DFT results

| Compound | Space group | Case | Functional | Computed band gap [eV] |
|---|---|---|---|---|
| intermetallic Rh2In3 | P-3m1 | (0001) surface plane, 21.9 Å film | LDA | 0.00 |
| intermetallic Mg2Pd3Zn4 | C2/m | - | EV93 | 0.00 |
| intermetallic LaAu2GaSn | P4/nmm | - | LDA | 0.00 |
| Bi2Ge2Se5 | P-3m1 | freestanding sheet, 2 layers | LDA | 0.42 |
| scandium zirconium tin carbide (ScZrSnC) | P6_3mc | (11-20) surface plane, 6.7 Å film | PBEsol | 0.00 |
| intermetallic Ag4Al3 | R3m | (11-20) surface plane, 4.4 Å film | SCAN+rVV10 | 0.00 |
| calcium indium bromide (CaInBr3) | Cmcm | - | HSE06 | 3.98 |
| LaCr2P2 | I4/mmm | (101) surface, 10.7 Å film | HSE03 | 0.00 |